Simulation summary

| Formula | Case | Theory | Remark | VBM depth below vacuum [eV] |
|---|---|---|---|---|
| ordered Hf$_{0.5}$Zr$_{0.5}$NCl | atomically thin sheet | HSE06 | doubtful | 7.3 |